Computed values

TASK gives L10 AuCu [P4/mmm] (+2% uniaxial strain along [110]) a DOS within ~0.2 eV of E<sub>F</sub> of 0.268 states/eV per atom and a ⟨v<sub>F</sub>⟩ of 11.23 10⁵ m/s. optB88-vdW predicts that B20 NiSi has a DOS within ~0.2 eV of E<sub>F</sub> of 0.362 states/eV per atom. rev-vdW-DF2 gives SrPt3In2 [P6/mmm] a DOS within ~0.2 eV of E<sub>F</sub> of 0.299 states/eV per atom, a G<sub>VRH</sub> of 53.26 GPa, an aggregate Young's modulus Y (VRH) of 137.9 GPa, an elastic stiffness c11 of 167.9 GPa, an elastic stiffness c12 of 58.41 GPa and an elastic stiffness c13 of 84.72 GPa. optPBE-vdW gives Si<sub>2</sub>CGe [No. 25] (-2.25% uniaxial strain along [010]) a DOS within ~0.2 eV of E<sub>F</sub> of 0.070 states/eV per atom and a uniaxial stress (+ tensile, − compressive) of -4.304 GPa. DFT-r2SCAN gives VW [No. 227] (-0.75% biaxial strain in the (111) plane) a DOS within ~0.2 eV of E<sub>F</sub> of 0.893 states/eV per atom, a ⟨v<sub>F</sub>⟩ of 5.097 10⁵ m/s, a strain energy of 1.277 meV atom⁻¹ and an avg. in-plane stress (+ = tension) of -1.905 GPa. TASK predicts that Pt<sub>3</sub>Rh [No. 221] (on the lattice of Mn3Rh) has a DOS within ~0.2 eV of E<sub>F</sub> of 1.095 states/eV per atom and a ⟨v<sub>F</sub>⟩ of 5.575 10⁵ m/s. WC predicts that Nb<sub>3</sub>In [No. 63] has a DOS within ~0.2 eV of E<sub>F</sub> of 0.718 states/eV per atom. DFT (LDA) predicts that MgY<sub>2</sub>Rh<sub>2</sub> [No. 71] (at 1.5 GPa) has a DOS within ~0.2 eV of E<sub>F</sub> of 0.529 states/eV per atom. BEEF-vdW gives TaVNi<sub>6</sub> [No. 65] a DOS within ~0.2 eV of E<sub>F</sub> of 0.587 states/eV per atom. optB86b-vdW gives NiPSe3 [C2/m] (+2.4% biaxial strain in the (001) plane) (remark: not the ground state) a DOS within ~0.2 eV of E<sub>F</sub> of 0.573 states/eV per atom, a degree of spin polarisation around E<sub>F</sub> of 9.45 % and a highest spin moment of any atom of 0.993 Bohr magnetons. MS2 gives TiIrSi<sub>2</sub> [No. 26] a DOS within ~0.2 eV of E<sub>F</sub> of 0.577 states/eV per atom. DFT-PBEsol gives A15 Cr<sub>3</sub>Ge (-4.5% biaxial strain in the (111) plane, other dimensions held) a DOS within ~0.2 eV of E<sub>F</sub> of 0.662 states/eV per atom, a strain energy of 98.60 meV atom⁻¹ and an avg. in-plane stress (+ = tension) of -33.85 GPa. DFT-HSE06 gives Ca<sub>2</sub>Ag<sub>2</sub>Al [No. 71] a DOS within ~0.2 eV of E<sub>F</sub> of 0.376 states/eV per atom. SG4 predicts that La<sub>3</sub>Sb<sub>2</sub>Te [No. 164] has a DOS within ~0.2 eV of E<sub>F</sub> of 0.360 states/eV per atom. r2SCAN+SOC predicts that LuCoPO [P4/nmm] has a DOS within ~0.2 eV of E<sub>F</sub> of 0.216 states/eV per atom, a highest spin moment of any atom of 0.533 Bohr magnetons and a maximum absolute local orbital moment of 0.008 Bohr magnetons. SCAN predicts that Ti2W2Ru [I4/mmm] has a DOS within ~0.2 eV of E<sub>F</sub> of 0.529 states/eV per atom.